First-principles data

W3VCN (Imm2) (+1.5% isotropic strain within the (010) plane) was studied in DFT-PBEsol, where its theoretical energy gap equals 0.0 eV.
Within HISS, Rh2Cu (I4/mmm) is found to have a theoretical energy gap of 0.0 eV.
Within HISS, rocksalt YN (Fm-3m) (+1.5% biaxial strain in (001), no Poisson relaxation) is found to have a theoretical energy gap of 1.6 eV. In experiments on unstrained YN (Fm-3m), the band gap is 1.5 eV.
Fe2Ga3 (P-3m1) was studied in HSEsol, where its theoretical energy gap equals 0.0 eV.
Within GFN1-xTB (tight binding), Ge3Si5 (I-42m) is found to have a theoretical energy gap of 0.2 eV.
Within evGW0@r2SCAN, AlNbO4 (P2/c) (-2% isotropic strain within the (100) plane) is found to have a theoretical energy gap of 5.4 eV.
Within DFT-PBEsol, PbHgSe2 (P3m1) is found to have a theoretical energy gap of 0.2 eV.
Sc2ZnGeO6 (R3) (shear strain of +5.4% between the [11-20] and [1-100] directions) was studied in DFT (r2SCAN), where its theoretical energy gap equals 4.1 eV.
Within DFT (r2SCAN), MoTa2W3 (P4/mmm) is found to have a theoretical energy gap of 0.0 eV.
kesterite Cu2ZnSnS4 (+3% [001] uniaxial strain, lateral dimensions fixed) was studied in GW (G0W0@r2SCAN), where its theoretical energy gap equals 0.8 eV.
Within DFT-PBEsol, Hg7SeTe6 (R3m) is found to have a theoretical energy gap of 0.0 eV.
Within hybrid DFT (HSE06), ScRh3B2 (P6/mmm) is found to have a theoretical energy gap of 0.0 eV.
Within hybrid DFT (HSE06), Sr2GeS4 (P21/m) is found to have a theoretical energy gap of 3.5 eV.
Within HSEsol, PtNi5 (Cmmm) (lattice parameters set to CoNi5 values) is found to have a theoretical energy gap of 0.0 eV.
Within hybrid DFT (HSE06), MgHg3STe3 (Amm2) is found to have a theoretical energy gap of 0.3 eV.
Within hybrid DFT (HSE06), Nb2TiSiC4 (P3m1) (shear strain of +3% between the [1-100] and [0001] directions) is found to have a theoretical energy gap of 0.0 eV.
Within r2SCAN-L, TaNbAsP (Pmm2) (-2% biaxial strain in the (001) plane) is found to have a theoretical energy gap of 0.0 eV.
Within hybrid DFT (HSE06), Ta2CuRuNi2Ga2 (C222) is found to have a theoretical energy gap of 0.0 eV.
LaIn2BiTe4 (P2/m) (+1.2% biaxial strain in the (001) plane) was studied in hybrid DFT (HSE06), where its theoretical energy gap equals 0.0 eV.
Na2Pd3Se4 (Fmmm) was studied in hybrid DFT (HSE06), where its theoretical energy gap equals 1.0 eV.
Within hybrid DFT (HSE06), LaAuPdGe2 (I-4m2) is found to have a theoretical energy gap of 0.0 eV.
Within vdW-DF, Y4Se3SCl4 (Fmm2) (shear strain of +0.75% between the [100] and [001] directions) is found to have a theoretical energy gap of 2.5 eV.
TlNbOBr4 (C2) was studied in rev-vdW-DF2, where its theoretical energy gap equals 1.0 eV.
Within hybrid DFT (HSE06), BeO (P42/mnm) is found to have a theoretical energy gap of 9.1 eV. Measurements on BeO (P63mc) find a band gap of 10.6 eV.